compound & space group & theory & result \\
\hline
AgCuHgHfS4 & I-4 & PET-OMAD-S (machine-learned potential) & c$_{44}$ 19.69 GPa; Poisson's ratio (Hill) 0.399; longitudinal sound speed in the polycrystalline material 3.721 km s⁻¹; transverse elastic wave velocity in the polycrystal 1.526 km s⁻¹; Debye temperature from elastic wave velocities 183.6 K \\
TaGe$_2$ & P6$_2$22, hexagonal & SCAN & electronic DOS in a window of about ±0.2 eV centered on the Fermi energy 0.363 states/eV per atom \\